Computed values

With DFT-LDA, we obtain for Cs1 K1 Na2 Te2 (P-3m1, trigonal) a mean atomic volume of 34.1 Å³ per atom. With DFT-LDA, we obtain for Rb2 Sn1 Te4 Zn2 (C2/m, monoclinic) a calculated bandgap of 0.34 eV. With DFT (PBEsol), we obtain for Cu1 Se2 Y1 (P2/m, monoclinic) a formation enthalpy of -1.24 eV atom⁻¹. Calculations on Al1 As2 Ga2 In1 Sb2 (Cm, monoclinic) with DFT (PBEsol) (remark: without LO-TO splitting) yield a highest phonon wavenumber at q = 0 (without LO–TO splitting) of 333 cm⁻¹. With DFT (PBEsol), we obtain for Ga1 Pd1 Sc1 (P-6m2, hexagonal) a DOS within ~0.2 eV of EF of 0.577 states/eV per atom, a Fermi-surface average of vF of 4.480 10⁵ m/s, a Voigt–Reuss–Hill shear modulus of 42.58 GPa, a VRH-averaged elastic modulus E of 113.5 GPa, an elastic tensor component C11 of 219.6 GPa and an elastic tensor component C12 of 132.6 GPa. With DD-RSH-CAM+SOC, we obtain for O8 Sc1 Ta2 Y1 (P2, monoclinic) a calculated direct gap Eg,dir of 7.255 eV. Calculations on trirutile ZnTa2O6 (-1.5% axial strain in the [001] direction) with r2SCAN meta-GGA yield a lattice parameter a of 4.764 Å, a unit-cell edge length c of 9.051 Å, a ρ_calc of 8.459 g cm⁻³, a mean nearest-neighbour (NN) spacing of 1.988 Å, a shortest O–neighbor distance in the first coordination shell of 1.969 Å and a largest O–ligand distance in the first coordination shell of 2.109 Å. With TM, we obtain for Cd1 O6 Pt1 Sn2 (Cmmm, orthorhombic) (uniaxially strained by +1.5% along [001], zero transverse strain) a DOS within ~0.2 eV of EF of 0.078 states/eV per atom, an E_strained − E_unstrained of 1.979 meV atom⁻¹ and a tension-positive uniaxial stress of 3.855 GPa.